DFT results

compound  functional  remark  closest Al-Al approach [Å]  nearest-neighbour Al–Ni spacing (minimum) [Å]  closest Ni-Ni approach [Å]
Σ19 (331)[1-10] symmetric tilt grain boundary in CsCl-type NiAl  DFT (r2SCAN)  a lower structure may exist  2.57  2.32  2.32